- a-InGaZnO4, O atom (bonded to 1 Ga and 2 Zn at 1.83 to 1.98 Å), non-defective cell, melt-quench realization 7: LAK on r²SCAN geometries (remark: such values missed their lab check; a learned potential made the glass) ¹⁷O quadrupolar coupling constant C_Q 2.43 MHz
- pristine α-Al2O3(0001), ligand transfer O* + CF4 → O-CF3* + F*, which hands F to a top Al atom (originally bonded to 3 O), lateral cell area of 1.37 nm²: r²SCAN+rVV10 (remark: other bonds change too) zero-point energy correction to the reaction energy, from separated reactants to product 0.00 eV
- a-SiO2 (4.1 OH/nm²), reaction [C11H19O2]* + Ru(EtCp)2 → EtCp* + [C11H19O2]Ru(EtCp)* (Ru(EtCp)2 = bis(ethylcyclopentadienyl)ruthenium) at a full inhibitor layer of 2,2,6,6-tetramethyl-3,5-heptanedione (enol) (bound by Hthd + OH* → C11H19O2* + H2O; 1.4 per nm²), less one molecule per cell,, in-plane cell area 1.45 nm², pressure of the gas 10 Pa: transition-state theory on HSE06-D3(BJ)//r²SCAN+rVV10 (remark: not checked against measurements; from a constrained structure, not a true saddle; one patch of a glass that a learned potential made; the slab has a lower form; with estimated vibrations) log k (base 10, k in s⁻¹) for the surface reaction from the adsorbed state at 250 °C -53.1
- gaseous SnMe3(acac), name: (acetylacetonato)trimethyltin: B2GP-PLYP-D3(BJ)//ωB97X-D3(BJ) (remark: not checked against measurements) IP_vert 8.46 eV, adiabatic ionisation potential (AIP) 7.39 eV, adiabatic electron affinity (EA_a) 0.14 eV, negative-ion vertical detachment energy 0.54 eV